tetragonal HfAl<sub>3</sub> in #139, freestanding [100]-oriented nanowire, 0.81 nm in diameter,, D0₂₂ structure, 12 atoms per repeat, Al<sub>9</sub>Hf<sub>3</sub>, 300 K, current along the wire axis; PBEsol + non-self-consistent spin-orbit coupling on rescaled r2SCAN geometries (remark: not checked against measurements; functionals differ widely on its moments); ballistic conductance (Fermi level shifted by -0.2 eV) 3.84 G₀; ballistic conductance (Fermi level shifted by -0.1 eV) 4.00 G₀; ballistic conductance (Fermi level shifted by +0.1 eV) 3.41 G₀; ballistic conductance (Fermi level shifted by +0.2 eV) 3.79 G₀